Simulation summary

A Cl atom (bonded to Si, and to Rh of the surface; one of 2 alike) of intact adsorbed SiMeCl3 on clean Rh(111) (coverage = 1.01/nm2) was studied in PBEsol ΔSCF on r2SCAN+rVV10 geometries (remark: its lab check passed, but had no case like this; at best metastable, as a reacted form is lower), where its core-level Cl 2p3/2 binding energy (from the Fermi level, calibrated to one measured line) equals 200.04 eV.

Within PBEsol ΔSCF on r2SCAN+rVV10 geometries, a Cl atom (bonded to Nb; one of 2 alike) of intact adsorbed NbCl5 on Ru(0001), with a quarter layer of O in hcp hollows (2×2) (coverage 0.99 per nm²) (remark: its lab check passed, but had no case like this) is found to have a core-level Cl 2p3/2 binding energy (from the Fermi level, calibrated to one measured line) of 197.66 eV.